{"compound": "AgCuZnF₆ (silver copper zinc fluoride)", "space_group": "P-31c", "method": "r²SCAN", "volume [A^3/atom]": 12.9}